crystal, case, functional, remark, result
free-standing (001) slab of antipolar orthorhombic (Pbca) Hf0.5Zr0.5O2 with 6 cation layers, "indexed on a 10.0 × 5.2 × 5.1 Å cell, Hf and Zr in alternate planes, bare, doped with 2 N for O and 1 O vacancy per 53 Å² cell, dopants in the outermost cation layer", r²SCAN+rVV10, not checked against measurements; includes a lasting rearrangement of the host; the k-mesh can miss a band edge, IE (dopant-side face) 6.75 eV; ionization energy (IE) on the side opposite the dopants 6.45 eV; χ (dopant-side surface) 3.38 eV; depth of the conduction band minimum below the vacuum level of the far face 3.08 eV; computed E_gap (counting any surface states) 3.37 eV
a free-standing (001) film of 6 cation layers cut from monoclinic (P21/c) ZrO2, "2×1 cell, bare, doped with 1 Al for Zr and 1 interstitial H per 54 Å² cell, dopants in the outermost cation layer", one-shot HSE06 on r²SCAN+rVV10 orbitals and geometries, not checked against measurements; includes a lasting rearrangement of the host; the k-mesh can miss a band edge, IE (dopant-side face) 7.79 eV; ionization energy (IE) on the side opposite the dopants 8.41 eV; χ (dopant-side surface) 2.72 eV; depth of the conduction band minimum below the vacuum level of the far face 3.34 eV; computed E_gap (counting any surface states) 5.07 eV
"free-standing ZrO2 slab (parent phase: tetragonal P42/nmc, orientation: (101), cation layers: 6)", "indexing cell 3.6 × 3.6 × 5.2 Å, 1×2 surface supercell, bare faces, 1 Si-for-Zr substitution per 91 Å² cell, centrally placed dopants", r²SCAN+rVV10, not checked against measurements; the k-mesh can miss a band edge, ionisation potential averaged over the two faces 7.24 eV; electron affinity averaged over both surfaces 2.83 eV; computed E_gap (counting any surface states) 4.41 eV
free-standing (001) slab of antipolar orthorhombic (Pbca) ZrO2 with 6 cation layers, "HF adsorbed on both surfaces at 2 per 53 Å² each, indexed to lattice parameters 10.1, 5.3 and 5.1 Å", r²SCAN+rVV10, not checked against measurements; sensitive to the arrangement of H; the k-mesh can miss a band edge, ionisation potential averaged over the two faces 7.32 eV; electron affinity averaged over both surfaces 2.87 eV; computed E_gap (counting any surface states) 4.45 eV